Computed values

Within HSE06, Sc2In2YAlN6 (Cm, No. 8) is found to have a calculated electronic band gap of 2.79 eV.
Dy3NiGe2 (Pnma, No. 62) was studied in PBE, where its enthalpy of formation equals -0.80 eV per atom.
Within PBEsol, CrMoN2 (Pmm2, No. 25) (cell parameters taken from WMoN2) is found to have a magnetic moment of 0.26 μB per atom.
Al2PAs (Pmn21, No. 31) (+1.6% (001) biaxial strain) was studied in HSE06, where its calculated electronic band gap equals 2.30 eV.